CrMgCs2H6 in P-3m1, neutral cesium-site vacancy, 30-atom cell | PBEsol+SOC | total magnetization of the cell 7 Bohr magnetons | largest atomic spin magnetic moment 2.242 Bohr magnetons | largest magnitude of the atomic orbital moment μ_L 0.024 Bohr magnetons
tricopper germanide in P6_3/mmc | DFT (r2SCAN) | a 5.236 angstrom | unit cell dimension c 4.169 angstrom; vs expt.: a = 4.169, c = 7.499 Å (D0_18, phase stable above 636 C)
MoN in P63/mmc, Fe substituting for Mo (site 2 of 2), 1 in 16 | PBEsol+SOC | electronic DOS in a window of about ±0.4 eV centered on the Fermi energy 0.423 states/eV per atom | total magnetization of the cell 3.539 Bohr magnetons | largest atomic spin magnetic moment 2.899 Bohr magnetons | largest magnitude of the atomic orbital moment μ_L 0.042 Bohr magnetons
Y5P4S, thin film exposing the (100) face, about 9 Å thick ({310} on the underlying cubic axes), with In for the outermost Y | hybrid DFT (HSE06) | theoretical energy band gap 0.00 eV
Ni2Pd9Te in P4/mmm, neutral palladium-site vacancy (site 4 of 4), 24-atom cell | HSE12 (remark: doubtful) | total magnetization of the cell 10.28 Bohr magnetons
Zn4CoZr in Pmma, copper on the cobalt site, 25% Cu | r2SCAN+rVV10 | electronic DOS in a window of about ±0.4 eV centered on the Fermi energy 0.446 states/eV per atom
Sn2Al2La3 (010) in Immm, 4.6 Å film | hybrid DFT (HSE06) | E_vac − E_F 3.14 eV
YOs2Si2 in I4/mmm, neutral Os interstitial, 25-atom cell | WC | electronic DOS in a window of about ±0.4 eV centered on the Fermi energy 0.528 states/eV per atom
Mo3NbSSe7 in P3m1, neutral molybdenum-site vacancy (site 2 of 3), 36-atom cell | N12 | electronic DOS in a window of about ±0.4 eV centered on the Fermi energy 0.426 states/eV per atom
Cr2Y2C3 (010) in C2/m, 6.7 Å film | PBEsol+DMFT | highest long-lived on-site d-electron moment in the paramagnetic (PM) phase 0.534 Bohr magnetons | max. d-shell μ_inst 1.945 Bohr magnetons | mass enhancement m*/m 1.264
RbGeF2Cl (010) in P2_1/m, 18.0 Å film | vdW-DF-C09 (remark: doubtful: it includes the strain energy of another functional's geometry) | surface energy 0.29 J/m²
silicon(IV) sulfide in C2/c | rev-vdW-DF2 | arithmetic mean of the Voigt and Reuss shear moduli 7.66 GPa | polycrystalline Young's modulus (Hill) 19.98 GPa | ν_VRH 0.305
Ag2S3 (100) in Fdd2, 12.0 Å film | DFT (r2SCAN) | surface energy 0.46 J/m²
SnF3 in Fm-3m, (001) surface, 8.7 Å film | HSEsol | valence band maximum below the vacuum level 8.87 eV
NbNaK2O4 (100) in I-4, 5.7 Å film | DFT (PBEsol) | valence band maximum below the vacuum level 4.72 eV
double perovskite strontium aluminum tantalate in Fm-3m, barium on the strontium site, 1 in 8 | DFT (PBEsol) | theoretical width of the largest electronic gap close to E_F 3.646 eV | theoretical energy of the lowest unoccupied state relative to the highest occupied state 3.646 eV